Calculated properties

| Crystal | Symmetry | System | Functional | Remark | Result |
|---|---|---|---|---|---|
| Cs2Rb2OBr2 | No. 139 | - | r²SCAN | - | lattice constant a 5.514 angstrom; c-axis lattice parameter 17.98 angstrom |
| Pt3Cu | - | (110) film, about 10 Å thick ({100} on the underlying cubic axes), with Ni for the outermost Pt | HSE06 | doubtful | work function φ 4.13 eV |
| CdSn3Se4 | No. 166 | neutral Cu interstitial defect (Cu(i)), 32-atom cell, chemical potentials of the pure elements | WC | doubtful: it includes the strain energy of another functional's geometry | defect formation enthalpy ΔHf 0.69 eV |
| Mg5VO6 | No. 12 | (010) face, 9.0 Å slab | r²SCAN | - | maximum local spin moment 1.909 Bohr magnetons |